DFT results

Q: What does DFT-PBEsol give for CsAgPtF$_6$ (P312)?
A: The stiffness matrix element C33 is 22.58 GPa, the stiffness matrix element C44 is 10.19 GPa, the Hill-averaged Poisson ratio is 0.375, the polycrystalline longitudinal sound velocity is 2.566 km/s, the transverse wave speed c$_T$ in a polycrystalline solid is 1.147 km/s and the Θ$_D$ (elastic) is 140.3 K.

Task: estimate the LC-ωPBE+SOC result for Ca$_2$AuP (R3m).
Answer: stiffness matrix element C33 52.66 GPa, stiffness matrix element C44 15.02 GPa, Hill-averaged Poisson ratio 0.288, polycrystalline longitudinal sound velocity 3.664 km/s, transverse wave speed c$_T$ in a polycrystalline solid 2.000 km/s and Θ$_D$ (elastic) 220.1 K

Q: What does DFT-HSE06 give for PdPtLiZn (I4/mmm)?
A: The stiffness matrix element C33 is 198.6 GPa, the stiffness matrix element C44 is 69.99 GPa, the Hill-averaged Poisson ratio is 0.296, the polycrystalline longitudinal sound velocity is 4.184 km/s, the transverse wave speed c$_T$ in a polycrystalline solid is 2.254 km/s and the Θ$_D$ (elastic) is 314.6 K.

Q: What does DFT-PBEsol give for Ru4Pd5 (I4/mmm)?
A: The stiffness matrix element C33 is 387.9 GPa, the stiffness matrix element C44 is 148.3 GPa, the Hill-averaged Poisson ratio is 0.297, the polycrystalline longitudinal sound velocity is 5.771 km/s, the transverse wave speed c$_T$ in a polycrystalline solid is 3.103 km/s and the Θ$_D$ (elastic) is 427.6 K.

Task: estimate the DFT-PBEsol result for SrPdGa (P$\bar{6}$2m).
Answer: stiffness matrix element C33 103.2 GPa, stiffness matrix element C44 35.03 GPa, Hill-averaged Poisson ratio 0.342, polycrystalline longitudinal sound velocity 3.709 km/s, transverse wave speed c$_T$ in a polycrystalline solid 1.819 km/s and Θ$_D$ (elastic) 218.7 K

Task: estimate the DFT-r2SCAN result for Ca$_2$Ni$_3$CuSnSi (P3m1) (lattice parameters set to Ca$_2$Ni$_3$CuSiGe values).
Answer: stiffness matrix element C33 111.0 GPa, stiffness matrix element C44 23.54 GPa, Hill-averaged Poisson ratio 0.304, polycrystalline longitudinal sound velocity 5.116 km/s, transverse wave speed c$_T$ in a polycrystalline solid 2.715 km/s and Θ$_D$ (elastic) 349.0 K

Q: What does DFT-PBEsol give for Au$_6$NiBi (P4/mmm) (lattice parameters set to Pd$_6$NiBi values)?
A: The stiffness matrix element C33 is 325.1 GPa, the stiffness matrix element C44 is 57.13 GPa, the Hill-averaged Poisson ratio is 0.444, the polycrystalline longitudinal sound velocity is 4.215 km/s, the transverse wave speed c$_T$ in a polycrystalline solid is 1.343 km/s and the Θ$_D$ (elastic) is 183.7 K.

Q: What does DFT-r2SCAN give for Pb$_4$CGe$_3$ (P3m1)?
A: The stiffness matrix element C33 is 64.42 GPa, the stiffness matrix element C44 is 7.08 GPa, the Hill-averaged Poisson ratio is 0.339, the polycrystalline longitudinal sound velocity is 2.619 km/s, the transverse wave speed c$_T$ in a polycrystalline solid is 1.294 km/s and the Θ$_D$ (elastic) is 143.1 K.

Task: estimate the DFT-r2SCAN result for Sc$_6$In$_2$CN (P4/mmm).
Answer: stiffness matrix element C33 227.4 GPa, stiffness matrix element C44 89.10 GPa, Hill-averaged Poisson ratio 0.177, polycrystalline longitudinal sound velocity 6.899 km/s, transverse wave speed c$_T$ in a polycrystalline solid 4.323 km/s and Θ$_D$ (elastic) 537.8 K

Q: What does DFT-PBEsol give for CdLaAu$_2$Zn$_2$ (P$\bar{3}$m1) (remark: doubtful: it relaxed to a cell whose proportions differ from the given one's by over 8%)?
A: The stiffness matrix element C33 is 103.5 GPa, the stiffness matrix element C44 is 18.39 GPa, the Hill-averaged Poisson ratio is 0.371, the polycrystalline longitudinal sound velocity is 3.440 km/s, the transverse wave speed c$_T$ in a polycrystalline solid is 1.557 km/s and the Θ$_D$ (elastic) is 192.3 K.

Q: What does rVV10 give for 1T-Lu$_2$CCl$_2$?
A: The stiffness matrix element C33 is 50.46 GPa, the stiffness matrix element C44 is 9.61 GPa and the Hill-averaged Poisson ratio is 0.260.

Q: What does HSE06+D3 give for TeAsCl (P3m1)?
A: The stiffness matrix element C33 is 25.20 GPa, the stiffness matrix element C44 is 9.63 GPa and the Hill-averaged Poisson ratio is 0.226.